DFT results

Gd2S3-type Y<sub>2</sub>O<sub>3</sub> (space group Pnma, no. 62), (001) surface, 19.2 Å thin film by CHGNet 0.3.0 (machine-learned potential) → surface energy 1.3 J/m2 [lab value: Y2O3 (cubic, Ia-3): mean surface energy = 1.66 J/m² (surface enthalpy)]
Zn<sub>2</sub>Ni<sub>3</sub>Ba (space group P6/mmm, no. 191), neutral V<sub>Ba</sub> defect, 36 atoms/cell by DFT (LDA) → density of states within about 0.4 eV of the Fermi level 0.612 states/eV per atom
VMgGe (space group P4/nmm, no. 129) by TASK → density of states within about 0.2 eV of the Fermi level 0.491 states/eV per atom
L10 PtV by DFT-PBEsol → density of states within about 0.4 eV of the Fermi level 0.820 states/eV per atom
MnWTa<sub>2</sub> (space group P4/mmm, no. 123) by DFT-PBEsol → elastic constant C13 171.3 GPa, elastic constant C33 426.6 GPa, elastic constant C44 83.40 GPa, Poisson's ratio (Hill average) 0.334, longitudinal speed of sound in a polycrystal 4.874 km/s, transverse speed of sound in a polycrystal 2.431 km/s
Ni<sub>3</sub>La<sub>3</sub>Ge<sub>2</sub>, film with its surfaces parallel to the (001) planes, thickness ≈ 8 Å, indices referred to the ordered cell, Sc substituted for the outermost La by DFT-HSE06 → density of states within about 0.2 eV of the Fermi level 0.794 states/eV per atom
Al<sub>5</sub>GaN<sub>6</sub> (space group Amm2, no. 38), neutral V<sub>N</sub> defect (site 2 of 6), 48-atom supercell, elemental reference states by r2SCAN+D3(BJ) (remark: doubtful: it includes the strain energy of another functional's geometry) → formation energy 6.0 eV
MgHfZrPd (space group P4mm), (110) surface, 6.9 Å film by r2SCAN+SOC → theoretical band gap 0.0 eV